{"formula": "Hf5ZrCN5", "sg": "P1, #1", "case": "oxygen dopant on a carbon site, sublattice concentration 1/4", "xc": "GGA-PBE", "electronic density of states near the Fermi level (within about 0.4 eV) [states/eV per atom]": 0.286}
{"formula": "Heusler TiAlRu2", "sg": "Fm-3m, #225", "case": "silver dopant on a ruthenium site, sublattice concentration 1/16", "xc": "GGA-PBE", "remark": "doubtful: the average over energy may be far from the value at the Fermi level itself, and can even change the other way", "electronic density of states near the Fermi level (within about 0.4 eV) [states/eV per atom]": 0.554}
{"formula": "NbSn2S3Se3", "sg": "P3m1, #156", "xc": "PBE+D3(BJ)", "electronic density of states near the Fermi level (within about 0.4 eV) [states/eV per atom]": 0.235}
{"formula": "Co", "sg": "Fm-3m", "case": "neutral Co interstitial, 27-atom cell", "xc": "r²SCAN", "electronic density of states near the Fermi level (within about 0.4 eV) [states/eV per atom]": 0.803, "spin polarization around the Fermi energy [%]": -68.12, "net μ_spin per cell [μB]": 49.33, "maximum site-projected spin moment [μB]": 1.907}
{"formula": "HfTe2", "sg": "C2/m", "xc": "PBE+D3(BJ)", "electronic density of states near the Fermi level (within about 0.4 eV) [states/eV per atom]": 0.285, "unscreened plasma energy averaged over polarisation directions [eV]": 2.805, "orientation-averaged ρλ product [10⁻¹⁶ Ω m²]": 34.97}
{"formula": "ZrTi2O", "sg": "Cmmm, #65", "case": "tungsten dopant on a zirconium site (14-fold site), W doping level: 12.5%", "xc": "GGA-PBE", "electronic density of states near the Fermi level (within about 0.4 eV) [states/eV per atom]": 0.797}
{"formula": "ordered Sn0.25Ge0.125Si0.625", "sg": "R3m, #160", "xc": "GGA-PBEsol", "electronic density of states near the Fermi level (within about 0.4 eV) [states/eV per atom]": 0.074}
{"formula": "TiTa2Co9", "sg": "P3m1, #156", "case": "ruthenium dopant on a cobalt site (site 1 of 5), Ru doping level: 11.1%", "xc": "GGA-PBEsol", "electronic density of states near the Fermi level (within about 0.4 eV) [states/eV per atom]": 1.297, "spin polarization around the Fermi energy [%]": -10.02, "net μ_spin per cell [μB]": 1.222, "maximum site-projected spin moment [μB]": 1.310}
{"formula": "Fe2CoMn2", "sg": "I4mm, #107", "xc": "GGA-PBEsol", "electronic density of states near the Fermi level (within about 0.4 eV) [states/eV per atom]": 1.136, "spin polarization around the Fermi energy [%]": 39.75, "maximum site-projected spin moment [μB]": 2.420}
{"formula": "RuNiGe4", "sg": "R-3m, #166", "case": "neutral nickel monovacancy, 24-atom supercell", "xc": "GGA-PBE", "electronic density of states near the Fermi level (within about 0.4 eV) [states/eV per atom]": 0.533}
{"formula": "La2TiMoN4", "sg": "P-6m2", "xc": "LDA", "electronic density of states near the Fermi level (within about 0.4 eV) [states/eV per atom]": 0.257}
{"formula": "NbWS4", "sg": "P-6m2, #187", "case": "tantalum dopant on a niobium site, sublattice concentration 1/4", "xc": "GFN1-xTB (tight binding)", "electronic density of states near the Fermi level (within about 0.4 eV) [states/eV per atom]": 0.469}
{"formula": "TiNbAlC", "sg": "P-6m2, #187", "case": "cadmium dopant on an aluminum site (next to 6 Al and 6 Nb), sublattice concentration 1/8", "xc": "GGA-PBEsol", "electronic density of states near the Fermi level (within about 0.4 eV) [states/eV per atom]": 0.354}
{"formula": "ZrTiSi4", "sg": "P2/c", "xc": "r²SCAN", "electronic density of states near the Fermi level (within about 0.4 eV) [states/eV per atom]": 0.339}
{"formula": "Hf2Zr3VN6", "sg": "C2, #5", "xc": "GGA-PBEsol", "electronic density of states near the Fermi level (within about 0.4 eV) [states/eV per atom]": 0.387}
{"formula": "TiVRuC", "sg": "P-3m1, #164", "case": "iridium dopant on a ruthenium site, Ir doping level: 12.5%", "xc": "r²SCAN", "electronic density of states near the Fermi level (within about 0.4 eV) [states/eV per atom]": 0.665}
{"formula": "Pt", "case": "neutral platinum vacancy, 27-atom supercell", "xc": "GGA-PBE", "electronic density of states near the Fermi level (within about 0.4 eV) [states/eV per atom]": 1.500}
{"formula": "La3Y", "sg": "P6_3/mmc, #194", "case": "lutetium dopant on an yttrium site, sublattice concentration 1/6", "xc": "GGA-PBE", "electronic density of states near the Fermi level (within about 0.4 eV) [states/eV per atom]": 1.762}
{"formula": "Zr2AlN", "sg": "P63/mmc", "case": "C substituting for N, 1 in 8", "xc": "GGA-PBE", "electronic density of states near the Fermi level (within about 0.4 eV) [states/eV per atom]": 0.379}
{"formula": "TiPdAlAs", "sg": "Pmn2_1, #31", "xc": "SCAN", "electronic density of states near the Fermi level (within about 0.4 eV) [states/eV per atom]": 0.628}
{"formula": "TaIn3", "sg": "Fm-3m, #225", "xc": "GGA-PBE", "electronic density of states near the Fermi level (within about 0.4 eV) [states/eV per atom]": 1.214, "maximum phonon frequency at Γ (simulation cell) [1/cm]": 109.2, "unscreened plasma energy averaged over polarisation directions [eV]": 4.833, "orientation-averaged ρλ product [10⁻¹⁶ Ω m²]": 7.894}
{"formula": "theta-TaN", "sg": "P-6m2, #187", "xc": "WC", "electronic density of states near the Fermi level (within about 0.4 eV) [states/eV per atom]": 0.058}
{"formula": "Ti2WMoS8", "sg": "Pmm2, #25", "xc": "vdW-DF-cx", "remark": "doubtful: the average over energy may be far from the value at the Fermi level itself, and can even change the other way", "electronic density of states near the Fermi level (within about 0.4 eV) [states/eV per atom]": 0.528}
{"formula": "HgPb2SnS4", "sg": "P2/m, #10", "xc": "GGA-PBEsol", "electronic density of states near the Fermi level (within about 0.4 eV) [states/eV per atom]": 0.176, "maximum phonon frequency at Γ (simulation cell) [1/cm]": 236.1}
{"formula": "TiMo3S8", "sg": "P-6m2, #187", "case": "neutral molybdenum monovacancy (site 2 of 2), 36-atom supercell", "xc": "PBE+D3(BJ)", "electronic density of states near the Fermi level (within about 0.4 eV) [states/eV per atom]": 0.380}
{"formula": "YFe2Si2", "sg": "I4/mmm, #139", "case": "indium dopant on a silicon site, sublattice concentration 1/10", "xc": "LDA", "electronic density of states near the Fermi level (within about 0.4 eV) [states/eV per atom]": 0.933, "net μ_spin per cell [μB]": 0.000, "maximum site-projected spin moment [μB]": 0.000}
{"formula": "AlB2-type LuB2", "sg": "P6/mmm", "xc": "LDA", "electronic density of states near the Fermi level (within about 0.4 eV) [states/eV per atom]": 0.289}
{"formula": "SrCa2La", "sg": "P4/mmm, #123", "xc": "r²SCAN", "electronic density of states near the Fermi level (within about 0.4 eV) [states/eV per atom]": 1.443, "Voigt–Reuss–Hill shear modulus [GPa]": 10.65, "VRH-averaged elastic modulus E [GPa]": 26.80, "alloy formation enthalpy from the Pm-3m parent compounds SrCa and CaLa [meV/atom]": 32.95}
{"formula": "Li2Pd3Pt9Cd2", "sg": "Fmm2, #42", "xc": "GGA-PBE", "electronic density of states near the Fermi level (within about 0.4 eV) [states/eV per atom]": 0.751}
{"formula": "Hf2TiCN2", "sg": "I4/mmm, #139", "case": "neutral nitrogen monovacancy, 30-atom supercell", "xc": "GGA-PBE", "electronic density of states near the Fermi level (within about 0.4 eV) [states/eV per atom]": 0.290}
{"formula": "A15 Mo3Ga", "sg": "Pm-3n, #223", "xc": "r²SCAN", "electronic density of states near the Fermi level (within about 0.4 eV) [states/eV per atom]": 0.423}
{"formula": "ordered W0.5Mo0.5B2", "sg": "P-3m1, #164", "xc": "GGA-PBEsol", "electronic density of states near the Fermi level (within about 0.4 eV) [states/eV per atom]": 0.282}